First-principles data

compound & space group & theory & result \\
\hline
CsK2Na3I6 & C2/m & r2SCAN+rVV10 & electrons per atom (filled shells, Cs 5p) 6.0; band centre from the valence band top (filled shells, Cs 5p) -6.97 eV; electrons per atom (filled shells, K 3p) 6.0; band centre from the valence band top (filled shells, K 3p) -12.52 eV; electrons per atom (filled shells, I 5p) 5.7; band centre from the valence band top (filled shells, I 5p) -0.73 eV \\
SrMgCdCl6 & P-31c & r2SCAN+rVV10 & energy of formation -2.2 eV/atom \\